Q: What does r2SCAN+rVV10 give for a film of tetragonal BaSe3(101) on trigonal MgI2(0001)?
A: The work of separation per unit area is 0.225 J m⁻², the shortest film–substrate distance is 3.46 Å and the interfacial dipole energy is 0.194 eV.

Task: estimate the r2SCAN+rVV10 result for Fm-3m Cu(110) on R-3 ZnSnF6(01-12) (remark: this method failed a lab check: work of separation).
Answer: work of separation per unit area 0.498 J m⁻²

Task: estimate the r2SCAN+rVV10 result for Zn(0001) on C-ended WC(0001) (tungsten carbide structure).
Answer: interface separation energy 2.72 J m⁻², work of adhesion (limited to the metal's work of cohesion) 1.15 J m⁻², contact angle (CA) 0 degrees and interfacial spacing d 1.71 Å

Task: estimate the DD-RSH-CAM with spin-orbit coupling result for Ca2Sn3O8 (space group R-3m).
Answer: calculated Eg 5.89 eV

Q: What does r2SCAN+rVV10 give for a film of TiO2(110) (P4_2/mnm) on hexagonal MoTe2(0001), lattice match 2?
A: The work of separation per unit area is 0.304 J m⁻², the shortest film–substrate distance is 3.18 Å and the interfacial dipole energy is 0.323 eV.

Task: estimate the r2SCAN+rVV10 result for a film of monoclinic MgWO4(11-1) on hexagonal CuI(10-10).
Answer: work of separation per unit area 0.234 J m⁻², shortest film–substrate distance 2.11 Å and interfacial dipole energy -0.375 eV

Q: What does r2SCAN+rVV10 give for a film of fcc Pt(111) on hexagonal SrPd5(0001)?
A: The work of separation per unit area is 3.53 J m⁻², the shortest film–substrate distance is 2.72 Å and the ΔΦ (film relative to the substrate) is 0.626 eV.

Task: estimate the r2SCAN+rVV10 result for a film of scheelite-type SrZnF4(101) on hexagonal MoS2(0001).
Answer: work of separation per unit area 0.305 J m⁻², shortest film–substrate distance 2.63 Å and interfacial dipole energy 0.919 eV